DFT results

Calculations on an O atom (neighbours Ga at 1.82 Å (which has 4 O), In at 2.11 Å (5 O), In at 2.12 Å (4 O); 2.46 Å from the defect) at an O vacancy holding one H (charge 0; as H on metal; the missing O was bonded to 1 In, 1 Ga and 1 Zn; nearest metals Zn at 1.7 Å, In at 2.1 Å, Ga at 2.5 Å, Zn at 3.2 Å and Zn at 3.5 Å) in amorphous InGaZnO4 quenched at 270 K/ps with LAK on r2SCAN geometries (remark: not checked against measurements; a learned potential made the glass; this form is never the stable one in HSE06) yield an isotropic ¹⁷O hyperfine constant a_iso of -39.7 MHz, a smallest-magnitude principal value of the ¹⁷O hyperfine tensor of -29.4 MHz, a ¹⁷O hyperfine coupling A_yy (intermediate-magnitude principal value) of -29.6 MHz and a ¹⁷O HFC tensor principal value of greatest magnitude of -60.1 MHz.